1. reaction Ir(CH2CHCHCH2)* + O* → Ir(CH2CHCHCH)* + OH* on the Ir(100) surface: harmonic transition-state theory on optB88-vdW//rev-vdW-DF2 (remark: the same calculation in rev-vdW-DF2 missed its lab check on barriers) lg(k_f/s⁻¹) at 200 °C, site-normalised, unit coverages 2.1, lg(k_f/s⁻¹) at 300 °C, site-normalised, unit coverages 4.0, lg(k_f/s⁻¹) at 400 °C, site-normalised, unit coverages 5.3, log10 of the reverse rate constant in s⁻¹ at 300 °C, per site at unit coverages 3.3
2. decomposition of chemisorbed or physisorbed CH2NC to surface-bound CHNC and H on Al/Ru-terminated RuAl(110): harmonic transition-state theory on rev-vdW-DF2 (remark: this method missed its lab check on barriers; the barrier may be far too high, as the path may not begin at the reactant's lowest pose) 200 °C forward rate constant, log10(k/s⁻¹) 7.9, 300 °C forward rate constant, log10(k/s⁻¹) 8.6, 400 °C forward rate constant, log10(k/s⁻¹) 9.1, log10 of the reverse rate constant in s⁻¹ at 300 °C, per site at unit coverages 7.2
3. Ru(acac)2(CO)2(ads) → Ru(acac)2(CO)(ads) + CO(ads) on Si-precovered Ru(0001) (12.6 Si/nm²), 1.59 nm² cell, acac: acetylacetonate: harmonic transition-state theory on optB88-vdW//rev-vdW-DF2 (remark: the same calculation in rev-vdW-DF2 missed its lab check on clean surfaces' barriers; the surface itself rearranges; an adsorbed state may be short-lived; the layer has a lower arrangement that the search missed; the search may have missed a lower arrangement of the layer; DFT didn't follow the whole path; may be too fast, as any rise to the separated fragments isn't counted) 200 °C forward rate constant, log10(k/s⁻¹) 0.2, 300 °C forward rate constant, log10(k/s⁻¹) 2.3, 400 °C forward rate constant, log10(k/s⁻¹) 3.7
4. MoO2I2(ads) → MoO2I(ads) + I(ads) on Mo(110) at an Al precoverage of 14.3 nm⁻², surface cell area 1.12 nm²: harmonic transition-state theory on RPBE//rev-vdW-DF2 (remark: it may split as it lands; may be too fast, as any rise to the separated fragments isn't counted) 200 °C forward rate constant, log10(k/s⁻¹) 9.3, 300 °C forward rate constant, log10(k/s⁻¹) 9.7, 400 °C forward rate constant, log10(k/s⁻¹) 10.1
5. reaction CHC(CF3)O* + O* → CC(CF3)O* + OH* on the Rh(100) surface: harmonic transition-state theory on r2SCAN+rVV10//rev-vdW-DF2 (remark: the same calculation in rev-vdW-DF2 missed its lab check on barriers) lg(k_f/s⁻¹) at 200 °C, site-normalised, unit coverages 3.6, lg(k_f/s⁻¹) at 300 °C, site-normalised, unit coverages 5.2, lg(k_f/s⁻¹) at 400 °C, site-normalised, unit coverages 6.3, log10 of the reverse rate constant in s⁻¹ at 300 °C, per site at unit coverages 7.1
6. the reaction CH3CH* → CH3C* + H* on Al-terminated NiAl(100): harmonic transition-state theory on RPBE//rev-vdW-DF2 200 °C forward rate constant, log10(k/s⁻¹) -0.3, 300 °C forward rate constant, log10(k/s⁻¹) 2.1, 400 °C forward rate constant, log10(k/s⁻¹) 3.9, log10 of the reverse rate constant in s⁻¹ at 300 °C, per site at unit coverages 0.9